Computed values

With r²SCAN, we obtain for CdSe(10-10) contacted by Tb a specific interface energy γ_i of -3.11 J m-2.

Calculations on Si(001) contacted by IrSi, with In segregated at the interface with r²SCAN yield a specific interface energy γ_i of 1.24 J m-2.

Calculations on CoGa on AlGaN2(10-10) with r²SCAN yield a specific interface energy γ_i of 1.66 J m-2.

Calculations on AlN(000-1) contacted by Au2Bi with r²SCAN yield a specific interface energy γ_i of 1.43 J m-2.

With r²SCAN, we obtain for GaAs(001) contacted by TaSi2 a specific interface energy γ_i of 1.66 J m-2.

With r²SCAN, we obtain for HfNi2Ga on GaN(000-1) a specific interface energy γ_i of 0.62 J m-2.

Calculations on Ge(110) contacted by Ni3B with r²SCAN yield a specific interface energy γ_i of 0.72 J m-2.

Calculations on ZnTe(110) contacted by RhSi with r²SCAN yield a specific interface energy γ_i of 1.43 J m-2.

With r²SCAN, we obtain for Ge(001) contacted by LaSn3 a specific interface energy γ_i of 0.27 J m-2.

Calculations on AlGaN2(10-10) contacted by ScRh with r²SCAN yield a specific interface energy γ_i of 0.35 J m-2.

Calculations on diamond(111) contacted by CaGe2 with r²SCAN yield a specific interface energy γ_i of 3.44 J m-2.

With r²SCAN, we obtain for Ta2B on GaN(10-10) a specific interface energy γ_i of 1.88 J m-2.

Calculations on CdZnTe2(110) contacted by CrB with r²SCAN yield a specific interface energy γ_i of 2.19 J m-2.

With r²SCAN, we obtain for SiGe(110) contacted by LaZn a specific interface energy γ_i of -0.89 J m-2.

With r²SCAN, we obtain for ZnS(001) contacted by HfPd3 a specific interface energy γ_i of 1.02 J m-2.

With r²SCAN, we obtain for β-Ga2O3(100) contacted by CuGa2 a specific interface energy γ_i of 1.30 J m-2.

Calculations on diamond(001) contacted by SnP3 with r²SCAN yield a specific interface energy γ_i of 3.35 J m-2.

Calculations on AlGaN2(000-1) contacted by TaNi2 with r²SCAN yield a specific interface energy γ_i of 1.13 J m-2.

Calculations on β-Ga2O3(010) contacted by CoAl with r²SCAN yield a specific interface energy γ_i of 1.04 J m-2.

Calculations on Au on c-BN(110) with r²SCAN yield a specific interface energy γ_i of 3.76 J m-2.

With r²SCAN, we obtain for Pd2Si on CdTe(110) a specific interface energy γ_i of 0.81 J m-2.

With r²SCAN, we obtain for ScSi on CdZnTe2(110) a specific interface energy γ_i of 0.01 J m-2.

Calculations on GaN(0001) contacted by Sc5Pb3 with r²SCAN yield a specific interface energy γ_i of 0.87 J m-2.

Calculations on TiAl on ZnS(001) with r²SCAN yield a specific interface energy γ_i of -0.05 J m-2.

Calculations on In2AsP(110) contacted by Ni4B3 with r²SCAN yield a specific interface energy γ_i of 1.34 J m-2.

With r²SCAN, we obtain for TaIr on 6H-SiC(000-1) a specific interface energy γ_i of 1.24 J m-2.

With r²SCAN, we obtain for CdSe(0001) contacted by Au a specific interface energy γ_i of 0.60 J m-2.

Calculations on Ga2AsSb(110) contacted by ErPt3 with r²SCAN yield a specific interface energy γ_i of 0.34 J m-2.

Calculations on 6H-SiC(0001) contacted by NiGe with r²SCAN yield a specific interface energy γ_i of 1.62 J m-2.

Calculations on Si(111) contacted by ScSi, with Al segregated at the interface with r²SCAN yield a specific interface energy γ_i of 0.99 J m-2.

With r²SCAN, we obtain for AlP(001) contacted by ZrTe3 a specific interface energy γ_i of 0.63 J m-2.

With r²SCAN, we obtain for Ni on c-BN(001) a specific interface energy γ_i of 4.35 J m-2.